First-principles data

compound	space group	system	method	remark	result
Si30C10O55H30 supercell representing OSG (SiCOH) with 1 terminal methyl per 3 Si	-	one He atom	rev-vdW-DF2 on r2SCAN+rVV10 geometries	not checked against measurements; the glass is a bond-switching model; in some cells the top is approximate, as no saddle converged, or what the saddle joins is unconfirmed	overall permeation barrier along the optimal minimum-energy path (MEP) through the glass, referenced to the isolated gas species (5-cell median) 0.14 eV; diffusion energy barrier ΔE_diff (top of the easiest pathway through the glass, with the lowest-energy site as zero), median value for 5 cells 0.19 eV
α-cristobalite SiO2(101) with 4.9 single silanols per nm²	-	band of the scissor of SiH2 bonded to I and O (one mode per cell) at the reacting site after the step O-H* + SiH2I2 → O-SiH2I* + HI, 1.6 nm² cell	GGA-PBEsol	not checked against measurements; the product may have lower forms	absolute IR intensity A per cell (E-field perpendicular to the surface) 2.6 km/mol
polar orthorhombic (Pca21) HfO2 with Mg on 3.12% of the cation sites and compensating vacancies on 1.56% of the O sites	-	(111) film at +2% biaxial strain, one quasi-random Hf31MgO63 cell	GGA-PBEsol	not checked against measurements	calculated band gap (counting any defect levels) 3.8 eV
a parallel bilayer of WSe2 in AbA BcB stacking	-	under a vertical pressure of 0.5 GPa, sites lettered from the bottom, anions in capitals	optB86b-vdW	not checked against measurements	valence band edge Ev relative to the vacuum above the top surface -5.184 eV; conduction band edge Ec relative to the vacuum level on the upper side -3.853 eV
N4 Si3	-	primary N recoil, β-Si3N4 structure, single trajectory of a PKA given 15.7 eV, initially on a threefold axis and coordinated by 3 Si, 182-atom supercell, T = 0 K, recoil direction [-0.17 -0.01 0.19 -1], 70° from the direction to a bonded neighbor, impact parameter 1.2 Å with the N atom 3.8 Å ahead	r2SCAN molecular dynamics	-	number of surviving N vacancies 1; number of surviving Si vacancies 0.00; final count of defect atoms (interstitials + shifted atoms + antisites) 2; like-atom replacement count 1; final PKA distance d_final from its starting site 2.8 angstrom
wurtzite CoO(0001) with 5.7 bridging OH per nm² (a model of native cobalt oxide)	-	reaction OH* + BuSH → SBu* + H2O (BuSH = butanethiol), supercell area 1.40 nm², p_gas = 10 Pa	transition-state theory on optB88-vdW//r2SCAN+rVV10	r2SCAN+rVV10 missed its lab check on sticking probabilities; this method nearly closes the oxide's gap	log10(k_rev/s⁻¹) at 250 °C 11.3; log10 of the probability of reaction per gas-surface collision at 250 °C 0.0
an adlayer of NH2 on Si-terminated MnP-type RhSi(011) (axes b < a < c)	-	1.58 nm² cell	rev-vdW-DF2	the surface itself rearranges	work function for an areal density of 13.3 adsorbates per nm² 2.90 eV; average net Bader charge on each adsorbate at 13.3 nm^-2 -0.65 e
β-Ga2O3	-	O self-interstitial (O_i), charge state -2	r²SCAN	-	Bader partial charge q on one oxygen atom lying 0.0 Å from the defect center -1.34 e; Bader partial charge q on one gallium atom lying 2.0 Å from the defect center 1.93 e; average net Bader charge of 3 gallium atoms at a distance of 2.1 Å from the defect centre 1.95 e; average net Bader charge of 3 oxygen atoms at a distance of 2.4 Å from the defect centre -1.29 e; average net Bader charge of 2 oxygen atoms at a distance of 2.7 Å from the defect centre -1.31 e; average net Bader charge of 2 oxygen atoms at a distance of 2.8 Å from the defect centre -1.30 e
Si(111), with one OH on each top Si atom	-	etch step (*Si)3Si(OH) + HBr(g) → (*Si)3SiBr + H2O(g) (HBr replacing OH), 1.15 nm² cell	HSE06-D3(BJ)//r2SCAN+rVV10	r2SCAN+rVV10 missed its lab check on barriers; a higher saddle may lie on the way; the saddle covers only a later part of the step; the saddle covers only part of the step	activation energy of the reverse reaction starting from the adsorbed products 0.50 eV
gas-phase reaction Ti(NMe2)3(OEt) → Ti(NMe2)3 + OEt	-	-	CCSD(T)//PBE0-D3(BJ)	not checked against measurements	BDE at 298 K 459.7 kJ/mol
amorphous InGaO_x (In/Ga = 1/1)	-	Ga atom (bonded to 4 O; to 5 O without the defect; 2.44 Å from the defect) at interstitial H (charge -1; as a hydroxyl; nearest metals Ga at 2.4 Å, Ga at 2.4 Å, Ga at 2.6 Å, In at 2.9 Å and In at 3.1 Å)	LAK on r2SCAN geometries	such values missed their lab check; a learned potential made the glass; it may ionize in a larger cell; metals trap two of the electrons, and in HSE06 such forms are almost never as stable as charge +1; includes a lasting rearrangement of the glass	gallium-71 quadrupolar coupling C_Q 8.8 MHz
Pd substituting for one Al atom in the top layer of Al/Ni-terminated NiAl(110)	-	-	r2SCAN+rVV10 on rescaled rev-vdW-DF2 geometries	the same calculation in rev-vdW-DF2 missed its lab check on pure metals	ΔE_sub (Pd from Pd(s), Al to Al(s)) 1.12 eV; seg. energy (ref. like site at depth 4.2 Å, negative favors this site) 0.11 eV
rhombohedral Ga1 In1 O4 Zn1	#160	Ge substituting for In (Ge_In), modeled as ordered, 1 x 10^20 defects per cm^3 of charge +1, ignoring phonon scattering by free carriers, mean over all directions	HSE06 (partly with r2SCAN force constants) + T-matrix and Boltzmann transport	the same calculation in r2SCAN missed its lab check on dopants that give free carriers; the defect's scattering is probably a little low; the real, disordered material conducts heat much less well	thermal conductivity (lattice part, 200 K) 39.7 W m-1 K-1; thermal conductivity (lattice part, 400 K) 16.8 W m-1 K-1; thermal conductivity (lattice part, 600 K) 10.6 W m-1 K-1
CoSi2	Fm-3m	0.2 at.% excess Co	r2SCAN + transition-state theory with r2SCAN vibrations	this method missed its lab check on diffusion in compounds; the vibrations may not be converged with the k-points; a lower path may exist	log₁₀(D / cm² s⁻¹) for net Co transport at 100 °C (non-tracer) -39.6; log₁₀(D / cm² s⁻¹) for net Co transport at 300 °C (non-tracer) -27.0; log₁₀(D / cm² s⁻¹) for net Co transport at 400 °C (non-tracer) -23.5; diffusion prefactor D0 for net transport of cobalt, not tracer 0.0003 cm²/s
loss of one H atom from adsorbed CH2CH(CH)O to the Ir(211) surface, leaving CHCH(CH)O* and H*	-	-	optB88-vdW//rev-vdW-DF2	the same calculation in rev-vdW-DF2 missed its lab check	forward barrier Ea,fwd, referenced to the adsorbed reactant 0.55 eV
pristine C54 TiSi2(001)	-	surface Ti atom (bonded to 8 Si, and to C of the adsorbate; level with the adsorbate-free surface's top heavy atom; one of 2 alike) beside intact adsorbed C2H4, at a coverage of 0.64/nm²	RPBE ΔSCF on r2SCAN+rVV10 geometries	its lab check passed, but had no case like this; the thin slab distorts; the surface is metastable, as it has a lower form; its calibration, in a metal, may not carry over	BE(Ti 2p3/2) relative to the Fermi edge with single-line experimental calibration 453.75 eV
the gas-phase dissociative electron attachment e⁻ + CFBrI → CFBr + I⁻	-	-	B2GP-PLYP-D3(BJ)//ωB97X-D3(BJ)	not checked against measurements	thermochemical threshold Eth(0 K) -1.54 eV
interlayer of fluorine (3.3 atoms/nm²) sandwiched between the Al-terminated and Al2-terminated (110) surfaces of θ-phase CuAl2	-	lower layer first, close-packed rows parallel	PBEsol + Landauer transport	the same calculation in r2SCAN missed its lab check on sharp joins of pure metals; an idealized interface	RA product 0.320 fΩ m²; mean electron reflection probability 22.8 %; areal Landauer conductance 0.7126 ×10¹⁵ S/m²
a-InGaZnO (In:Ga:Zn = 2:1:1)	-	O atom (bonded to 1 In, 1 Ga and 1 Zn; 2.45 Å from the defect) at interstitial H (charge +1; as a hydroxyl; nearest metals Zn at 2.6 Å, In at 2.6 Å, In at 2.6 Å, Zn at 3.0 Å and Ga at 3.0 Å)	HSE06 on r2SCAN geometries	such values missed their lab check; a learned potential made the glass	¹⁷O quadrupole coupling constant (C_Q) 5.52 MHz
adsorbate-free Si(001)-(2×1)	-	reaction PH3(g) → PH2* + H* (dissociative adsorption) at the two atoms of one dimer (bare Ge and bare Ge), 2.36 nm² surface cell	r2SCAN+rVV10	-	P-Ge internuclear distance across the new bond in the optimized product structure 2.33 angstrom; H-Ge internuclear distance across the new bond in the optimized product structure 1.53 angstrom
oxygen vacancy near the Si4O5N2/Si(001) interface	-	in a-Si4O5N2 4.7 Å from interface 1, at a site bound to 2 Si, Fermi energy at the Si valence-band edge, against the isolated O2 molecule	HSE	one site in one model; not checked against measurements	E_form(q = 0) 6.29 eV
non-polar orthorhombic (Pbcn) HfO2 with B on 12.5% of the cation sites and compensating vacancies on 3.12% of the O sites	-	stress-free, one quasi-random Hf28B4O62 cell	r2SCAN+rVV10	not checked against measurements	shortest axis of the pseudocubic unit cell 4.862 angstrom; median of the three pseudocubic lattice parameters 5.143 angstrom; longest edge of the pseudocubic cell 5.705 angstrom
a-Al2O3 (7.2 OH/nm²)	-	reaction O-H* + Mo(PhEt)2 → O-Mo(PhEt)(PhEt·H)* (Mo(PhEt)2 = bis(ethylbenzene)molybdenum) at a full inhibitor layer of acetylacetone (enol) (bound by Hacac + OH* → C5H7O2* + H2O; 3.6 per nm²), less one molecule per cell,, 1.11 nm² supercell	rev-vdW-DF2//r2SCAN+rVV10	not checked against measurements; a lower path may exist; an unconfirmed saddle; one patch of a glass that a learned potential made; the slab has a lower form	transition-state energy referenced to the reactants at infinite separation 2.53 eV; transition-state destabilization by the inhibitor (positive if raised), inhibited minus uninhibited surface at their respective best sites 2.07 eV
gaseous MoCl4(OtBu)⁻	-	triplet, anion of: (tert-butoxo)tetrachloromolybdenum	ωB97X-D3(BJ)	-	Hirshfeld atomic charge of Mo 0.58 e; lowest Cl Hirshfeld atomic charge -0.40 e; Hirshfeld charge of the most positive chlorine atom -0.29 e; Hirshfeld partial charge of the tert-butoxo ligand -0.25 e; Hirshfeld ρs(Mo) 1.63; minimum Cl atomic spin population (Hirshfeld) 0.05